Computed values

Crystal, System, Method, Remark, Result
homogeneous gas reaction in which RhCl(CO)₂ oxidatively adds PH₃ to afford RhH(PH₂)Cl(CO)₂, -, r2SCAN-D4//ωB97X-D3(BJ), "the same calculation in ωB97M-V missed its lab check on transition metals' reaction enthalpies; a species has a lower, rearranged form; the bond is only partly broken in the product", enthalpy change from reactants to products at 298 K -51.4 kJ mol⁻¹
gas-phase abstraction Ru(cymene)(tmm) + F → Ru(cyclo[C(C(CH3)2)CHCHC(CH3)CHCH])(tmm) + HF, "cymene: p-cymene, tmm: trimethylenemethane", ωB97M-V//ωB97X-D3(BJ), this method missed its lab check on transition metals' reaction enthalpies, "enthalpy change from reactants to products at 298 K -191.4 kJ mol⁻¹; ΔG_rxn (100 °C, 1 bar) -199.0 kJ mol⁻¹; ΔG_rxn (200 °C, 1 bar) -201.1 kJ mol⁻¹; ΔG_rxn (300 °C, 1 bar) -203.2 kJ mol⁻¹; ΔG_rxn (400 °C, 1 bar) -205.3 kJ mol⁻¹"
gas-phase ligand-exchange reaction WO₂Cl₂ + Al(C₂H₅)₃ → WO₂(C₂H₅)Cl + Al(C₂H₅)₂Cl, -, CCSD(T)//ωB97X-D3(BJ), not checked against measurements, enthalpy change from reactants to products at 298 K -69.1 kJ mol⁻¹
gas-phase oxidative addition NbHCp2 + CH3OH → NbH2(CH3O)Cp2, -, PBE0-D3(BJ)//ωB97X-D3(BJ), the same calculation in ωB97M-V missed its lab check on transition metals' reaction enthalpies; the path may end in a higher isomer of the product, enthalpy change from reactants to products at 298 K -85.7 kJ mol⁻¹